- CaMgO4 [P-1, no. 2], P-1-type order, 58% pairs of dissimilar atoms: DFT-HSE06 volumetric mass density 3.167 g cm⁻³, mean nearest-neighbor separation 1.711 Å, a 7.223 Å, unit cell dimension b 7.220 Å, c 7.233 Å
- MgAuZn2Ge [I4mm]: DFT-PBEsol volumetric mass density 8.085 g cm⁻³, mean nearest-neighbor separation 2.588 Å, a 3.816 Å, c 11.98 Å, ⟨d⟩ from the Mg site to its 16 NNs 3.269 Å